zircon (ZrSiO4), interstitial Li (Li_i); DFT (r2SCAN); nearest-neighbor Li-O distance (charge state 0) 1.84 Å
gas-phase reaction MoCp2H2 + NH3 → MoCp2H(NH2) + H2; transition-state theory on r2SCAN-D4//PBE0-D3(BJ) (remark: not checked against measurements; the barrier from the reactants' complex may be much higher); decadic logarithm of the rate per molecule (s⁻¹) at T = 200 °C with 100 Pa of the co-reactant -23.1; decadic logarithm of the rate per molecule (s⁻¹) at T = 300 °C with 100 Pa of the co-reactant -18.5; decadic logarithm of the rate per molecule (s⁻¹) at T = 400 °C with 100 Pa of the co-reactant -15.2
bare Si(100), with buckled dimers (p(2×2)), F atom (in F3S; bonded to S; F-S 1.61 Å) of reacted SF6 (split into F3S (on Si) and 3 × F (on Si)), coverage 0.85 per nm²; r2SCAN on r2SCAN+rVV10 geometries (remark: other products may be lower; less sure, as electrons probably drifted into a level that the hole pulls down); Bader charge of F with the core hole (hole charge included) 0.02 e; adsorbate's uptake of Bader electrons in response to core ionisation (overstates the charge transfer) 0.43
amorphous SiO2 surface bearing 4.1 OH groups per nm², reaction OH* + CF3COOH → O2CCF3* + H2O, 1.45 nm² supercell, gas pressure 10 Pa; transition-state theory on HSE06-D3(BJ)//r2SCAN+rVV10 (remark: r2SCAN+rVV10 missed its lab check on sticking probabilities; one patch of a glass that a learned potential made; the slab has a lower form); log10 of the site-normalized net reaction rate in s⁻¹ at 150 °C, with competing channels neglected -4.7; log10 of the site-normalized net reaction rate in s⁻¹ at 250 °C, with competing channels neglected -4.2; log10 of the site-normalized net reaction rate in s⁻¹ at 350 °C, with competing channels neglected -3.9; log10 of the site-normalized net reaction rate in s⁻¹ at 450 °C, with competing channels neglected -3.6
aqueous cleavage of the Si-O bond of Si(OH)3-OC2H5 (a cluster model of deposited SiO2) by HF2⁻, 1 M etchant, 3 more waters treated explicitly, associative channel; ωB97M-V/SMD//B3LYP-D4 (remark: this method missed its lab check); E_elec(PC) rel. to isolated reactants -78.5 kJ mol⁻¹
hydroxylated monoclinic HfO2(-111), with 2.3 terminal OH and 2.3 bridging OH per nm², after replacing 1.5 OH per nm² by F, simulation cell with a 1.31 nm² cross-section parallel to the surface; r2SCAN+rVV10; slab VBM vs. vacuum -7.12 eV; slab E_C relative to the vacuum level -2.30 eV
CH2_ads → CH_ads + H_ads on silicon-terminated tetragonal MoSi2(112); rev-vdW-DF2; length of the breaking C-H bond in the transition state 1.66 Å; imaginary frequency of the transition state (magnitude, rigid slab) 897 1/cm; net Bader charge on the adsorbate in the activated complex -1.65 e; ZPE difference between transition state and initial state -0.15 eV
HF-induced Si–Si bond breaking in water at a SiHF-Si edge position of the H-passivated Si10 cage mimicking Si(100), 1 M etchant, 3 more waters treated explicitly, associative channel; LC-ωPBE-D3(BJ)/SMD//B3LYP-D4 (remark: this method missed its lab check); ΔG(separated reactants → reactant complex) at 25 °C 27.4 kJ mol⁻¹; relative free energy ΔG of the adduct IM1 at 25 °C (separated reactants taken as zero) 28.0 kJ mol⁻¹; ΔG(separated reactants → TS2) for Si–Si bond cleavage at 25 °C 87.0 kJ mol⁻¹; ΔG(separated reactants → Int2) at 25 °C, with the bond cleaved and a new substituent on the central atom 81.2 kJ mol⁻¹; ΔG of the product complex vs. separated reactants (25 °C) -40.5 kJ mol⁻¹
clean TiN(100), Cl atom (bonded to Ti of the surface; one of 2 alike) of reacted Cl2 (split into 2 × Cl (on Ti)), surface concentration Γ = 0.86 nm⁻²; r2SCAN+rVV10 (remark: other products may be lower); interatomic distance of the Cl-Ti bond (adsorbate to substrate) 2.31 Å; height h above the top non-H atom of the adsorbate-free slab 2.4 Å
product complex of the gas-phase reaction CoCp(CO)2 + Si(NH2)4 → Co(NHSi(NH2)3)(CO)2 + CpH, singlet; second reactant: a molecular model of an amino group; surface modeled: silicon nitride; ωB97X-D3(BJ); H-C internuclear distance for the bond formed in going from reactants to products 1.11 Å; MBO of the H–C bond that forms in the reaction 0.89
Pnma Rh2Si(010) with one adsorbed N atom per cell, 80 Å² surface cell; r2SCAN + Boltzmann transport (remark: this method missed its lab check on pure metals; a wider cell would probably scatter more); diffusivity of surface scattering, 1 - p (0 if perfectly specular) 0.644; ⟨Δρ·d⟩ per surface, average over current directions, thick film 15.14 μΩ cm nm; Δρ·d per surface, thick-film limit, I ∥ [100] 20.03 μΩ cm nm; Δρ·d per surface, thick-film limit, I ∥ [001] 10.25 μΩ cm nm; per-defect diffuse scattering cross section 16.3 Å²; increase in ρt over the clean surface, normalized to 1 defect per nm² 3.82 μΩ cm nm
gaseous Fe(O2CH), name: (formato)iron; r2SCAN-D4//ωB97X-D3(BJ) (remark: not checked against measurements); anion vertical detachment energy 1.48 eV
bare Si0.5Ge0.5(100), with buckled dimers (p(2×2)), reaction PH3 → PH2* + H*, 1.22 nm² cell, gas at 10 Pa; transition-state theory on HSE06-D3(BJ)//r2SCAN+rVV10 (remark: r2SCAN+rVV10 missed its lab check on sticking probabilities; a lower path may exist; one random arrangement of the alloy); Arrhenius activation energy E_a with the adsorbed state as initial state, T = 250 °C 0.52 eV; log k (base 10, k in s⁻¹) for the surface reaction from the adsorbed state at 250 °C 7.5; log10 of the reverse rate constant in s⁻¹ at 250 °C 3.9; log10 of the one-way (forward) rate per site in s⁻¹ at 250 °C, with no reverse reaction 4.6
4H-SiC (space group P63mc), N replacing C paired with interstitial H (N_C–H_i), quasi-cubic C site, spin moment 0 μB in charge state +2 and 1 μB in charge state +1; DD-r2SCAN (remark: a lower electronic state was found; it has rearranged away from the named sites; one charge is never the lowest (negative U); the pair isn't bound at some charges; one vibration describes it poorly; such values missed their lab check); electron–phonon coupling strength (Huang–Rhys factor) in charge state +2, from the geometry of charge state +1 19; effective phonon frequency ħΩ for charge state +2 in the +2/+1 configuration coordinate diagram 149 meV; effective phonon frequency ħΩ for charge state +1 in the +2/+1 configuration coordinate diagram 83 meV
amorphous InGaZnO_x (In/Ga/Zn molar ratio 1/1/2), Zn atom (bonded to 5 O; 3.22 Å from the defect) at an O vacancy holding two H (charge +2; as one H on metal and a hydroxyl; the missing O was bonded to 2 In and 2 Zn; nearest metals Zn at 1.8 Å, In at 2.1 Å, In at 2.4 Å, Zn at 3.0 Å and Ga at 3.4 Å); LAK on r2SCAN geometries (remark: such values missed their lab check; a learned potential made the glass); ⁶⁷Zn quadrupole coupling C_Q (eQV_zz/h) -26.9 MHz
gas-phase reaction [Cd(OEt)2]2 → 2 Cd(OEt)2; r2SCAN-D4//PBE0-D3(BJ) (remark: not checked against measurements); dissociation enthalpy at 298 K 147.9 kJ mol⁻¹
*RhF2 + *H → *RhF + *HF on Rh(111); rev-vdW-DF2 (remark: this method puts whole depositions too far uphill); reaction energy for separately adsorbed reactants and products 0.43 eV
Cu atom inserted into amorphous Si2N2O, q = +1, ensemble mean over amorphous models, lowest-energy site in each; DFT (r2SCAN) (remark: this method missed its lab check; a learned potential made the glass; the guest binds to a flaw of the glass in some cells); shortest interatomic distance from Cu 1.88 Å
grain-boundary N in fcc Cu (Σ9 asymmetric tilt, planes (111)/(-1-15), axis [1-10]), A = 1.00 nm² per solute; DFT (r2SCAN) (remark: only its sign was checked against measurements); solute-induced change in the work of separation per solute atom in the Rice-Wang model, lowest-energy site on either fracture surface (negative = embrittling) -1.08 eV; Δ(2γ_int), solute at its most stable site on either fracture surface -0.17 J m-2
Al-for-Hf substitution in a monoclinic HfO2(010) stack with TiN(001) electrodes on both sides, N = 9.4×10¹³ cm⁻², m-HfO2 site coordinated to 7 O, 10.7 Å from the electrode's outermost plane at interface 1; LAK (remark: one site in one model; not checked against measurements); defect formation energy, Fermi level at that of the electrode, fcc Al and hcp Hf references 1.55 eV
two H atoms trapped in an O vacancy in low-density amorphous InGaZnO4 (ρ = 5.24 g/cm³), site-averaged; HSE06 + transition-state theory with r2SCAN prefactors (remark: a learned potential made the glass; not checked against measurements); log10 rate constant (s⁻¹) for the lowest-barrier conversion of two metal-bound H into one metal-bound H and a hydroxyl, q = 0, T = 100 °C -7.5; log10 rate constant (s⁻¹) for the lowest-barrier conversion of two metal-bound H into one metal-bound H and a hydroxyl, q = 0, T = 250 °C -1.5; log10 rate constant (s⁻¹) for the lowest-barrier conversion of two metal-bound H into one metal-bound H and a hydroxyl, q = 0, T = 400 °C 1.9
gaseous Ge(vinyl)4, name: tetravinylgermane; r2SCAN-D4//ωB97X-D3(BJ) (remark: not checked against measurements); IE_v 8.84 eV; adiabatic ionization energy (rearranged cation) 7.68 eV
TaCl5 on amorphous Al2O3 bearing 7.2 nm⁻² F, molecular adsorption, coverage 0.90 nm⁻²; HSE06-D3//r2SCAN+rVV10 (remark: not checked against measurements; one small patch, and a learned potential made the glass; the surface is metastable, as it has a lower form; a bond of the surface opens); adsorption energy (negative if bound) -1.67 eV
[Sn(C6H4O2)(OH)2(H2O)2] dissolved in water, octahedral, singlet, ligand bound by 2 phenolic O; ligand, in any protonation state: catecholate; ωB97M-V/SMD//B3LYP-D4 with no outer waters; IAO charge on Sn 1.96 e; intrinsic atomic orbital charge on the catecholate ligand -1.24 e; average IAO charge per water ligand 0.19 e; mean IAO partial charge on the OH ligands -0.55 e; IAO charge on the most positive H 0.446 e